Simulation summary

At the MACE-MPA-0 (machine-learned potential) level, zirconium titanium nitride (ZrTiN$_{2}$) (P4/mmm, no. 123) (-1.5% uniaxial strain along [001]) shows an energy relative to the unstrained structure of 3.436 meV/atom and a σ (uniaxial, tension positive) of -6.779 GPa. At the GFN1-xTB (tight binding) level, Sn$_{2}$GeSi (P$\bar{4}$m2, no. 115) (+0.5% biaxial strain in the (001) plane) shows an atomic volume of 28.0 Å3/atom. At the AM05 level, gallium lutetium oxide (GaLuO$_{3}$) (R3c, no. 161) (remark: doubtful) shows a hole effective mass (harmonic mean over directions) of 4.934 m_0. According to PET-OMat-S (machine-learned potential), BaSrSbCl (P4/mmm) (on the lattice of BaSrAsCl) has a B$_{0}$ of 42 GPa.